## methylated amorphous SiO₂ with 2.8 Si-CH₃/nm² and 1.4 OH/nm² (model of SiOCH), reaction C3H9Si* + NH3 → C3H11NSi + H* at a full inhibitor layer of (dimethylamino)trimethylsilane (bound by SiMe3(NMe2) + H* → SiC3H9* + C2H7N; 0.7 per nm²), supercell area 1.45 nm², p_gas = 10 Pa
transition-state theory on optB88-vdW//r2SCAN+rVV10 results
remark: r2SCAN+rVV10 missed its lab check on layers' densities and losses; one patch of a glass that a learned potential made; the slab may have a lower form
Arrhenius activation energy Ea with the adsorbed state as initial state, T = 250 °C: 1.40 eV
common logarithm of the forward reaction rate coefficient (per second, from the adsorbed state) at 250 °C: -3.6
log10 of the reverse rate constant in s⁻¹ at 250 °C: 3.5
−kB d ln k_des/d(1/T) of the gaseous product at 250 °C: 0.90 eV
250 °C desorption rate constant of the gaseous product, as log10(k/s⁻¹): 9.3
log10 of the reactive sticking probability at 250 °C: -14.6

## Σ3 (55-1)/(117)[1-10] asymmetric tilt grain boundary in fcc Ir
DFT-r2SCAN results
remark: this method missed its lab check
GBE: 1.254 J m-2
excess volume divided by interface area, δV: 0.24 angstrom